First-principles data

| Crystal | System | Method | Remark | Result |
|---|---|---|---|---|
| amorphous-phase InGaZnO4 | reaction Zn-O + NH3 → Zn-NH2 + H-O of one molecule with one Zn-O bond, at one 2.01 Å bond picked as typical, with the attacked Zn bonded to 4 O, and the leaving O to 2 Zn and 2 In at angles of 107°, 118° and 127° to the bond | r2SCAN+rVV10 | not checked against measurements; a learned potential made the glass; other bonds change too; the search is unsure in glasses with a metal | energy of the molecule beside the bond before it reacts (relative to the free gas and the empty glass) 2.27 eV |
| the reaction SiH2I2* → SiHI2* + H* on Co/Si-terminated CoSi(100) precovered with 20.5 Co per nm² | 1.17 nm² cell | rev-vdW-DF2 | the saddle is mainly another motion than the bond's breaking; further bonds break past the saddle | Si-H distance in the transition state (breaking bond) 1.50 Å; magnitude of the transition state's imaginary frequency (rigid slab) 119 cm-1; net Bader charge on the adsorbate in the transition state 0.00 e; zero-point correction to the forward barrier -0.03 eV |
| bare α-Al2O3(1-102) | S atom (in SH; bonded to H, and to Al of the surface; accepting an H bond from O) of reacted H2S (split into SH (on Al) and H (on O)), coverage 0.82 per nm² | HSE06 ΔSCF on r2SCAN+rVV10 geometries | not checked against measurements; other products may be lower | core-level S 2p3/2 binding-energy shift (relative to S bonded to 2 H in gaseous H2S) -3.19 eV |
| rock-salt AlN co-doped with 25 at.% Be and 25 at.% Zr (cation basis) | stress-free, one quasi-random Al24Be12Zr12N48 cell | r²SCAN | not checked against measurements | lattice constant a 4.250 Å |
| interstitial O in amorphous In-Zn oxide (In:Zn = 2:1) | at a site where it rests at charge 0 as a peroxide ion, with O bonded to In at 2.16 Å, In at 2.36 Å, In at 2.43 Å, In at 2.57 Å, and O bonded to In at 2.20 Å, In at 2.31 Å | HSE06 (relaxed in HSE06) | a learned potential made the glass; not checked against measurements, and a related check on crystals missed; one site in one model; a lower form of another sort isn't counted | transition level below conduction band (-1/-2) 1.10 eV; transition level above valence band (-1/-2) 0.90 eV |
| gas-phase protolysis Mo((CH3)3CN)2Cl2 + CH3OH → Mo((CH3)3CN)2(CH3O)Cl + HCl | - | ωB97M-V//ωB97X-D3(BJ) | - | Eckart tunneling factor at the highest transition state (100 °C) 1.1; Eckart tunneling factor at the highest transition state (200 °C) 1.1; Eckart tunneling factor at the highest transition state (300 °C) 1; Eckart tunneling factor at the highest transition state (400 °C) 1 |
| the gas-phase protolysis NbHCl4 + H2 → NbH2Cl3 + HCl | - | transition-state theory with Eckart tunneling on PBE0-D3(BJ)//ωB97X-D3(BJ) | the same calculation in ωB97M-V missed its lab check on rates | log10 of the rate constant in cm³ molecule⁻¹ s⁻¹ (100 °C, high-pressure limit) -28.4; log10 of the rate constant in cm³ molecule⁻¹ s⁻¹ (200 °C, high-pressure limit) -24.9; log10 of the rate constant in cm³ molecule⁻¹ s⁻¹ (300 °C, high-pressure limit) -22.6; log10 of the rate constant in cm³ molecule⁻¹ s⁻¹ (400 °C, high-pressure limit) -21.0 |
| Mn-doped 4H-SiC (P6₃mc, 3.0×10²¹ cm⁻³, 6.25% of C sites substituted) | periodic array of neutral dopants, site beside 4 Si (hexagonal), at the undoped r2SCAN lattice, site symmetry m, no spin-orbit coupling | r²SCAN | not checked against measurements; another form is close in energy, and other methods may prefer it; the conduction band edge is ill-defined | shift on doping of the fourth-lowest level into which the conduction band edge splits (minority spin) 0.484 eV; spectral weight of the fourth-lowest level into which the conduction band edge splits (minority spin) 9 % |